Task: estimate the result of a mean-field microkinetic model on optB88-vdW//rev-vdW-DF2 (worse than guessing on published processes) for CoCp2/Si2Cl6/H2 thermal ALD of CoSi on Co/Si-terminated CoSi(100) (doses: 10 Pa for 2 s then 100 Pa for 10 s then 100 Pa for 10 s, with 5 s purges) (remark: this model missed its lab check; growth from the precursor alone may be false; the model has no sink for the precursor's carbon, so any that stays limits growth; some by-products' volatility is assumed; self-limited growth, off the film's composition; the amount may depend on the film's assumed reach).
Answer: net Co deposition per ALD cycle at 300 °C 0.64 atoms/nm² and net Si deposition per ALD cycle at 300 °C 0.39 atoms/nm²

Task: estimate the result of a mean-field microkinetic model on r²SCAN+rVV10//rev-vdW-DF2 (worse than guessing on published processes) for thermal ALD, film: CoSi2, starting surface: CoSi2(110), mixed Co/Si termination, pulse sequence: Co(CO)3(NO), Si2H6 (doses: 10 Pa for 2 s then 100 Pa for 10 s, with 5 s purges) (remark: this model missed its lab check; the model has no sink for the precursor's carbon, so any that stays limits growth; saturation is unsure, as dense layers rebuild the surface; no growth of CoSi2, with solid Si3N4 favoured; that may be false, as this functional puts deposition too far uphill).
Answer: net Co deposition per ALD cycle at 100 °C 0.00 atoms/nm², net Si deposition per ALD cycle at 100 °C 0.00 atoms/nm², net Co deposition per ALD cycle at 200 °C 0.00 atoms/nm², net Si deposition per ALD cycle at 200 °C 0.00 atoms/nm², net Co deposition per ALD cycle at 300 °C 0.00 atoms/nm² and net Si deposition per ALD cycle at 300 °C 0.00 atoms/nm²

Task: estimate the result of a mean-field microkinetic model on r²SCAN+rVV10//rev-vdW-DF2 (worse than guessing on published processes) for Co thermal ALD on Co(0001) with CoH(PF3)4 as the precursor and (CH3)2NNH2 as the co-reactant (doses: 10 Pa for 2 s then 100 Pa for 10 s, with 5 s purges) (remark: this model missed its lab check; saturation is unsure, as dense layers rebuild the surface; unlimited, CVD-like growth from an endless supply of gas, with solid C favoured; not yet steady).
Answer: net Co deposition per ALD cycle at 400 °C 2.6 atoms/nm²